Simulation summary

Si (elemental silicon) (Fd-3m), positive (interstitial-type) Frank partial with an Mn interstitial, Burgers vector 1/3⟨111⟩, line along ⟨110⟩, fault plane (111), core structure: 5/7 ring, with every atom fourfold, one defect per 15.4 Å of line by r2SCAN (remark: this method missed its lab check) → dislocation binding energy for a Fermi level 0.16 eV above the valence band maximum, positive if attractive 0.68 eV, dislocation binding energy for a Fermi level 0.42 eV above the valence band maximum, positive if attractive 0.83 eV
GaAs (F-43m), S on As's site at the Ga core of the Frank partial of vacancy type, Burgers vector 1/3⟨111⟩, line along ⟨110⟩, fault plane (111), lowest core structure found, one defect per 16.0 Å of line by HSE06 on r²SCAN geometries (remark: the same calculation in r2SCAN missed its lab check in Si; includes the potential of a charged line, which depends on the cell) → binding energy to the dislocation in charge state +1 (positive = attractive) 0.45 eV